DFT results

| Formula | System | Method | Remark | Reaction energy for uptake of the ligand [eV] |
|---|---|---|---|---|
| fluorinated m-HfO₂(1̄11) with 18.3 F/nm² | reaction Hf* + F* + Ga(NMe2)3(g) → Hf(NMe2)* + GaF(NMe2)2(g) at a top Hf atom (originally bonded to 6 F; already out on the surface, 6.3 Å from its lattice site), 1.31 nm² cell of a rebuilt version of the surface | HSE06-D3(BJ)//r²SCAN+rVV10 | not checked against measurements; includes a rearrangement of the surface; the surface has many rebuilt forms, and lower ones may exist; the surface is metastable, as it has a lower form | 0.12 |